{"formula": "Bi2InSbTe6", "sg": "No. 8", "xc": "B3LYP", "computed band gap [eV]": 1.02}
{"formula": "Sc2GeSe", "sg": "No. 194", "case": "on the lattice of Sc2GeTe", "xc": "r2SCAN", "lowest optical phonon at the zone centre (negative if imaginary) [cm⁻¹]": 53.68}
{"formula": "NbTiC2", "sg": "No. 59", "xc": "PET-OMAD-S (machine-learned potential)", "remark": "without LO-TO splitting", "highest zone-center phonon frequency [cm-1]": 649}
{"formula": "CaRu2SiP", "sg": "No. 107", "xc": "PBEsol", "resistivity times mean free path, ρλ (in the basal plane) [10⁻¹⁶ Ω m²]": 15.69, "resistivity times mean free path, ρλ (along c) [10⁻¹⁶ Ω m²]": 11.16, "Poisson's ratio (Hill average)": 0.244, "longitudinal speed of sound in a polycrystal [km/s]": 6.310, "transverse speed of sound in a polycrystal [km/s]": 3.672, "elastic Debye temperature [K]": 481.1}